Simulation summary

| formula | space group | system | functional | result |
|---|---|---|---|---|
| hcp Pd | P63/mmc | +6.75% shear strain between [1-100] and [0001] | GFN1-xTB (tight binding) | lowest ω_opt(Γ) (< 0 if imaginary) 53.02 cm-1 |
| tetragonal NiMo | P4/mmm | - | GGA-PBE | lowest ω_opt(Γ) (< 0 if imaginary) 73.89 cm-1 |
| delta′-niobium nitride | P63/mmc | -3% (10-10) biaxial strain, out-of-plane dimension fixed | GGA-PBEsol | lowest ω_opt(Γ) (< 0 if imaginary) 195.4 cm-1 |
| trigonal B2AlP2Sb | P3m1 | - | GGA-PBE | lowest ω_opt(Γ) (< 0 if imaginary) 90.65 cm-1 |
| tetragonal lead tetrafluoride | I4/mmm | at 4 gigapascals | PBE+D3(BJ) | lowest ω_opt(Γ) (< 0 if imaginary) 94.33 cm-1; average ε∞ 3.251; mean long-wavelength refractive index 1.803 |
| cubic Pb4C3Ge | P-43m | - | SevenNet-0 (machine-learned potential) | lowest ω_opt(Γ) (< 0 if imaginary) 39.27 cm-1 |
| tetragonal CuNaSe | P4/nmm | -2.4% [110] uniaxial strain | RPBE | lowest ω_opt(Γ) (< 0 if imaginary) 57.74 cm-1 |
| hcp magnesium | P63/mmc | +1.5% (10-10) biaxial strain | GGA-PBE | lowest ω_opt(Γ) (< 0 if imaginary) 129.7 cm-1 |